rev-vdW-DF2//r²SCAN+rVV10 predicts that SiMe3(OEt) adsorbed on Si(100)-(2×1), with one H on each dimer atom (coverage 0.85 per nm², intact) (remark: not checked against measurements) has an adsorption energy (negative if bound) of -0.40 eV. optB88-vdW//rev-vdW-DF2 gives SiH2I2 adsorbed on Cu(111) (remark: the same calculation in rev-vdW-DF2 missed its lab check; an adsorbate has partly split; some starts fell apart, so it may be short-lived) an adsorption energy E_ads (negative = bound) of -2.05 eV and a formation energy referenced to gas-phase HI, SiH4 and H2 of -3.42 eV. optB88-vdW//rev-vdW-DF2 gives the Cl adatom on Si-terminated C54-TiSi2(111) with 17.6 preadsorbed Si atoms per nm² (1.36 nm² cell) (remark: the same calculation in rev-vdW-DF2 missed its lab check on clean surfaces; the surface itself rearranges; the layer rearranges into a lower form than its reference; the layer has a lower arrangement that the search missed; the search may have missed a lower arrangement of the layer) an adsorption energy E_ads (negative = bound) of -4.04 eV and an E_ads − E_ads(clean surface), positive if weaker of -0.79 eV. optB88-vdW//rev-vdW-DF2 gives the MoCl3/Mo(110) adsorption system (remark: the same calculation in rev-vdW-DF2 missed its lab check; some starts fell apart, so it may be short-lived) an adsorption energy E_ads (negative = bound) of -4.83 eV and a formation energy (reference species: Mo(s), HCl(g), H2(g)) of -4.04 eV. r²SCAN+rVV10//rev-vdW-DF2 predicts that Ir(acac)3 adsorbed on Ir(111) precovered with 1.9 acac per nm² (1.61 nm² cell, acac: acetylacetonate) (remark: the same calculation in rev-vdW-DF2 missed its lab check on clean surfaces) has an adsorption energy E_ads (negative = bound) of -1.33 eV. RPBE//rev-vdW-DF2 predicts that chd adsorbed on Co(0001) (chd: 1,3-cyclohexadiene) (remark: the same calculation in rev-vdW-DF2 missed its lab check) has an adsorption energy E_ads (negative = bound) of 0.02 eV and an E_form using CH4 gas and H2 gas as references of 7.28 eV. r²SCAN+rVV10//rev-vdW-DF2 gives SiH3N(C(CH3)(NCH(CH3)2))(CH(CH3)2) adsorbed on Ni/Si-terminated NiSi(111) (remark: the same calculation in rev-vdW-DF2 missed its lab check) an adsorption energy E_ads (negative = bound) of -1.55 eV and a formation energy with CH4(g), NH3(g), SiH4(g) and H2(g) as reference species of 5.84 eV. rev-vdW-DF2//r²SCAN+rVV10 gives SiCl4 adsorbed on fluorinated wurtzite ZnO(0001), with 5.6 bridging F per nm² (coverage 0.92 per nm², intact) (remark: not checked against measurements; the slab has an unscreened polarization field; at best metastable, as a reacted form is lower in r2SCAN+rVV10; a bond of the surface opens) an adsorption energy (negative if bound) of -1.08 eV. RPBE-D3//r²SCAN+rVV10 gives SiH2(NEt2)2 adsorbed on bare Ge(100), with buckled dimers (p(2×2)) (coverage 0.39 per nm², intact) (remark: the same calculation in r2SCAN+rVV10 missed its lab check) an adsorption energy (negative if bound) of -1.01 eV. optB88-vdW//rev-vdW-DF2 gives the N(CH3)3/Ru(0001) adsorption system (remark: the same calculation in rev-vdW-DF2 missed its lab check) an adsorption energy E_ads (negative = bound) of -1.35 eV and a formation energy referenced to gas-phase CH4, NH3 and H2 of 1.26 eV. HSE06-D3//r²SCAN+rVV10 predicts that NH2 adsorbed on amorphous Si2N2O with 1.7 NH2, 3.4 OH and 3.4 NH per nm² (coverage 0.85 per nm², intact) (remark: not checked against measurements; one small patch, and a learned potential made the glass; the surface is metastable, as it has a lower form; a bond of the surface opens) has an adsorption energy (negative if bound) of -1.33 eV. rev-vdW-DF2//r²SCAN+rVV10 gives H2O2 on α-cristobalite SiO2(101) with 4.9 single silanols per nm² (coverage 0.61 per nm², intact) (remark: the same calculation in r2SCAN+rVV10 missed its lab check) an adsorption energy (negative if bound) of -0.71 eV. ωB97M-V//r²SCAN+rVV10 predicts that H2O adsorbed on the clean β-Si3N4(10-10) surface (coverage 0.76 per nm², intact) (remark: not checked against measurements) has an adsorption energy (negative if bound) of -1.51 eV. RPBE-D3//r²SCAN+rVV10 gives SiF4 on bare TiO2 anatase (101) (coverage 0.86 per nm², intact) (remark: not checked against measurements; at best metastable, as a reacted form is lower in r2SCAN+rVV10) an adsorption energy (negative if bound) of -0.21 eV. rev-vdW-DF2//r²SCAN+rVV10 predicts that amorphous InGaZnO4 bearing 6.9 OH per nm², with adsorbed AsH3 (coverage 0.86 per nm², intact) (remark: not checked against measurements; one small patch, and a learned potential made the glass; the surface is metastable, as it has a lower form) has an adsorption energy (negative if bound) of -0.37 eV. rev-vdW-DF2//r²SCAN+rVV10 gives fluorinated m-ZrO2(-111) (18.0 F/nm²) with adsorbed B2H6 (coverage 0.75 per nm², intact) (remark: not checked against measurements; the surface is metastable, as it has a lower form) an adsorption energy (negative if bound) of -0.30 eV. r²SCAN+rVV10 predicts that HBr/Si0.5Ge0.5(100) with OH bonded to the dimer Si and H bonded to the dimer Ge, alternating from side to side along the row (coverage 0.82 per nm², intact) (remark: not checked against measurements; one random arrangement of the alloy) has an adsorption energy (negative if bound) of -0.47 eV. HSE06-D3//r²SCAN+rVV10 predicts that H2S on a suspended single layer of WS2 (coverage 0.72 per nm², intact) (remark: not checked against measurements) has an adsorption energy (negative if bound) of -0.26 eV. r²SCAN+rVV10 predicts that H2S(ads) on clean Ta(110) (coverage 0.81 per nm², intact) (remark: this method missed its lab check; at best metastable, as a reacted form is lower in r2SCAN+rVV10) has an adsorption energy (negative if bound) of -1.37 eV. HSE06-D3//r²SCAN+rVV10 predicts that BCl3 on a suspended single layer of WSe2 (coverage 0.66 per nm², intact) (remark: not checked against measurements) has an adsorption energy (negative if bound) of -0.59 eV. RPA@PBEsol//r²SCAN+rVV10 predicts that AlMe3 adsorbed on amorphous HfO2 with 6.7 OH per nm² (coverage 0.84 per nm², intact) (remark: not checked against measurements; one small patch, and a learned potential made the glass; counts from the monomer, though the vapour can be largely dimers; a bond of the surface opens) has an adsorption energy (negative if bound) of -1.46 eV. ωB97M-V//r²SCAN+rVV10 predicts that amorphous Al2O3 bearing 7.2 OH per nm², with adsorbed SiH2Cl2 (coverage 0.90 per nm², intact) (remark: not checked against measurements; one small patch, and a learned potential made the glass; the surface is metastable, as it has a lower form; a bond of the surface opens) has an adsorption energy (negative if bound) of -1.15 eV. rev-vdW-DF2//r²SCAN+rVV10 gives TiCl4 on GaAs(100) (2×2) with As dimers each bearing a single H (coverage 0.78 per nm², intact) (remark: not checked against measurements) an adsorption energy (negative if bound) of -0.57 eV. rev-vdW-DF2//r²SCAN+rVV10 predicts that HfCl4/m-WO3(001) (clean surface) (coverage 0.92 per nm², intact) (remark: not checked against measurements) has an adsorption energy (negative if bound) of -1.20 eV.